{"formula": "bare (110) face of IrO2", "case": "surface Ir atom (bonded to 6 O; 1.2 Å below the surface's top heavy atom; one of 6 alike)", "xc": "RPBE ΔSCF on r²SCAN+rVV10 geometries", "remark": "its lab check passed, but had no case like this; the thin slab distorts", "core-level Ir 4f7/2 binding-energy shift (relative to the substrate's own line) [eV]": -0.15}
{"formula": "Si", "sg": "Fd-3m", "case": "uniaxial tension along [100] superimposed on a constant hydrostatic pressure of 8 GPa, other stress components relaxed, stress and strain relative to the hydrostatic state", "xc": "r2SCAN meta-GGA", "stiffness of the softest long-wavelength acoustic wave (at 15% tensile strain) [GPa]": 12.4, "stiffness of the softest long-wavelength acoustic wave (at 20% tensile strain) [GPa]": 1.1}
{"formula": "amorphous In-Ga-Zn-O (In:Ga:Zn = 3:1:1)", "case": "In atom (neighbours O at 2.03, 2.04, 2.09 and 2.15 Å; nearest metal In at 3.22 Å; 2.35 Å from the defect) at an O vacancy (charge +1; the missing O was bonded to 2 In and 2 Zn; nearest metals Zn at 1.7 Å, In at 2.1 Å, Zn at 2.3 Å, In at 2.4 Å and In at 3.8 Å)", "xc": "LAK on r²SCAN geometries", "remark": "a learned potential made the glass; it may ionize in a larger cell; this form is never the stable one in HSE06", "net s spin on the atom (in its PAW sphere) [electrons]": 0.002, "net p spin on the atom (in its PAW sphere) [electrons]": -0.002, "net d spin on the atom (in its PAW sphere) [electrons]": 0.000}
{"formula": "underdense amorphous InGaZnO4 of density 5.53 g/cm³", "case": "O atom (bonded to 2 In and 1 Zn; 3.09 Å from the defect) at an O vacancy (charge 0; the missing O was bonded to 3 In and 1 Zn; nearest metals In at 1.7 Å, Zn at 2.0 Å, In at 2.5 Å, In at 2.9 Å and In at 2.9 Å)", "xc": "LAK on r²SCAN geometries", "remark": "such values missed their lab check; a learned potential made the glass", "quadrupole coupling C_Q of ¹⁷O [MHz]": 5.24}
{"formula": "zinc-blende GaAs", "sg": "F-43m", "case": "C on As's site, charge -1", "xc": "r2SCAN meta-GGA", "Bader charge of Ga (mean over 4 atoms 2.0 Å from the defect's centre) [e]": 0.82, "Bader charge of As (mean over 12 atoms 3.9 Å from the defect's centre) [e]": -0.68}
{"formula": "amorphous SiO2 with 4.1 OH per nm²", "case": "band of the bend of OH bonded to Si (3 modes per cell) at the reacting site after the step O-H* + HfCl4 → O-HfCl3* + HCl, 1.5 nm² cell", "xc": "r²SCAN+rVV10", "remark": "such values missed their lab check in r2SCAN+rVV10; one small patch, and a learned potential made the glass; the product may have lower forms", "harmonic wavenumber of the band's lowest mode [cm-1]": 870, "harmonic wavenumber of the band's highest mode [cm-1]": 901, "harmonic wavenumber (as seen by a field normal to the surface) [cm-1]": 895, "harmonic wavenumber (as seen by a field parallel to the surface) [cm-1]": 879}
{"formula": "reaction MnOF2⁺(g) → MnF2⁺(g) + O(g)", "xc": "ωB97M-V//ωB97X-D3(BJ)", "remark": "not checked against measurements; unsure, as CCSD(T) disagrees; spin-contaminated", "dissociation energy at 0 K [eV]": 2.04}
{"formula": "OH-terminated m-HfO2(-111) (terminal OH: 2.3 nm⁻², bridging OH: 2.3 nm⁻²)", "case": "C atom (bonded to 2 H, O and C; one of 3 alike) of intact adsorbed (3-aminopropyl)triethoxysilane, surface coverage 0.76 nm⁻²", "xc": "r²SCAN on r²SCAN+rVV10 geometries", "remark": "partly dissociated, with a bond stretched by over 18%; a bond of the surface opens", "Bader charge of C (ground state) [e]": 0.54, "Bader charge of C (with the core hole, counting its charge) [e]": -0.54, "adsorbate's gain of Bader electrons with the core hole (which overstates the charge transfer)": 0.11, "range of the initial-state C 1s shifts over the like atoms (highest less lowest) [eV]": 0.37}
{"formula": "clean Ru(0001) surface", "case": "reaction HfCp(NMe2)3 → C11H22HfN3* + H* (by C-H scission; HfCp(NMe2)3 = (cyclopentadienyl)tris(dimethylamido)hafnium) at a full inhibitor layer of benzenethiol (bound by PhSH → C6H5* + S* + ½ H2; 1.9 per nm²), at a gas pressure of 10 Pa, in a 1.57 nm² simulation cell", "xc": "transition-state theory on rev-vdW-DF2//r²SCAN+rVV10", "remark": "not checked against measurements; a product has no bond to the surface, and might desorb; assumes that the H is carried off; the inhibitors move aside, over an unknown barrier; with estimated vibrations", "log10 of the net rate per site in s⁻¹, ignoring competing reactions (150 °C)": -21.0, "log10 of the net rate per site in s⁻¹, ignoring competing reactions (250 °C)": -18.3, "log10 of the net rate per site in s⁻¹, ignoring competing reactions (350 °C)": -16.5}
{"formula": "3-hexyne adsorbed on bare TiN(100)", "case": "coverage 0.86 per nm², intact", "xc": "r²SCAN+rVV10", "remark": "a bond of the surface opens", "deformation energy of the surface [eV]": 1.65, "deformation energy of the adsorbate [eV]": 1.67, "interaction energy of the deformed adsorbate and surface [eV]": -4.38, "nonlocal dispersion term of the adsorption energy [eV]": -0.47}
{"formula": "Ta on the Al site at the (101)[010] symmetric tilt grain boundary of θ-CuAl2", "case": "solute concentration per unit boundary area: 1.08 nm⁻²", "xc": "r2SCAN meta-GGA", "remark": "a lower structure of the clean boundary exists", "shortest Ta-Al distance [Å]": 2.72, "shortest Ta-Cu distance [Å]": 2.78, "expansion normal to the boundary, relative to the clean one [Å]": 0.02}
{"formula": "(000-1) face of 4H-SiC terminated by hydrogen", "case": "neutral N atom on Si's site, cell area 0.98 nm²", "xc": "r²SCAN+rVV10", "remark": "charges from the smooth valence density", "Bader charge of the N atom (in the sixth atomic layer) [e]": -0.70}
{"formula": "perovskite-type SrTiO3 in which magnesium replaces 1 of the titanium atoms and lanthanum replaces 2 of the strontium atoms in 4 formula units", "case": "relaxed to zero stress, lowest-energy configuration sampled, SG P1", "xc": "GGA-PBEsol", "remark": "not checked against measurements", "lowest zone-center optical phonon (20-atom cell, no LO-TO splitting) [cm-1]": 67, "highest zone-center optical phonon (20-atom cell, no LO-TO splitting) [cm-1]": 774}
{"formula": "adsorbate-free Si0.5Ge0.5(100) with p(2×2) dimer buckling", "case": "recoil ejection of Si from the surface, kick 50° from the outward normal at a random open azimuth to the Si atom, which has 3 Si-Ge bonds to the surface and lies 0.88 Å below the highest atom, 1.22 nm² cell at 0 K", "xc": "RPBE on r²SCAN geometries", "remark": "not checked against measurements", "frozen-atom removal energy (to take neutral Si far away with every atom frozen) [eV]": 5.18}
{"formula": "the fcc Ir(111) / 12.1 H atoms per nm² / fcc Ir(111) junction", "case": "listed from the bottom up, close-packed rows parallel, the two leads aligned", "xc": "r2SCAN meta-GGA", "remark": "this method missed its lab check; an idealized interface; it has moments that may be an artifact", "work of separation (at the weakest cut) [J/m²]": 3.65}
{"formula": "bixbyite In2O3", "sg": "Ia-3", "case": "H_{i}–F_{i} pair, energetically preferred configuration in each charge state", "xc": "HSE06 hybrid DFT", "remark": "the supercell may bias an open shell's anisotropy; not checked against measurements", "lowest principal value of the elastic dipole (positive if it expands the crystal) (charge +1, Fermi level at the valence band top) [eV]": 5.7, "middle principal value of the elastic dipole (positive if it expands the crystal) (charge +1, Fermi level at the valence band top) [eV]": 13.3, "highest principal value of the elastic dipole (positive if it expands the crystal) (charge +1, Fermi level at the valence band top) [eV]": 15.5}